| Formula | Space group | System | Method | Remark | Result |
|---|---|---|---|---|---|
| Bi3SeTe2 | P3m1 | -4.5% [1-100] uniaxial strain | PBE+D3(BJ) | - | E_strained − E_unstrained 10.67 meV/atom; uniaxial stress (tension positive) -2.258 GPa |
| wurtzite GaN | P63mc | +4.5% shear strain between [1-100] and [0001] | PET-OMat-S (machine-learned potential) | - | E_strained − E_unstrained 7.497 meV/atom; shear component of the stress tensor 4.362 GPa |
| SnSi5 | P3m1 | +0.5% biaxial strain in the (0001) plane | PET-MAD-S 1.6 (machine-learned potential) | - | E_strained − E_unstrained 0.573 meV/atom; mean in-plane stress (negative in compression) 0.817 GPa |
| Cu2NiSn | Amm2 | +2% biaxial strain in the (001) plane | SevenNet-0 (machine-learned potential) | - | E_strained − E_unstrained 4.622 meV/atom; mean in-plane stress (negative in compression) 2.630 GPa |
| ordered Si0.625Ge0.375 | P-43m | -1.2% (111) biaxial strain | MACE-MPA-0 (machine-learned potential) | - | E_strained − E_unstrained 3.431 meV/atom; mean in-plane stress (negative in compression) -2.185 GPa |
| O7P2Si | P6_3/m | +3% (0001) biaxial strain | PBEsol | - | E_strained − E_unstrained 8.046 meV/atom; mean in-plane stress (negative in compression) 4.067 GPa |
| W2CrAlN2 | P4mm | -1% biaxial strain in the (001) plane | SevenNet-0 (machine-learned potential) | doubtful: it relaxed to a cell whose proportions differ from the given one's by over 8% | E_strained − E_unstrained 3.670 meV/atom; mean in-plane stress (negative in compression) -5.350 GPa |
| 8H-SiC | P63mc | +0.75% uniaxial strain along [11-20] | MACE-MPA-0+D3(BJ) (machine-learned potential) | - | E_strained − E_unstrained 0.732 meV/atom; uniaxial stress (tension positive) 3.014 GPa |